First-principles data

ScInAl2N4 (space group No. 82), +1.2% uniaxial strain along [001] / DFT-PBEsol / energy relative to the unstrained cell: 0.514 meV/atom / uniaxial stress, positive in tension: 1.172 GPa
GeSi2O6 (space group C222), +0.5% biaxial strain in the (001) plane / rigid-ion Morse (force field) / energy relative to the unstrained cell: 0.303 meV/atom / mean in-plane stress, positive in tension: 0.651 GPa